formula  space group  functional  volume [Å³ per atom]
HfO6Pb2Sn  P4/mmm  PET-OMat-S (machine-learned potential)  14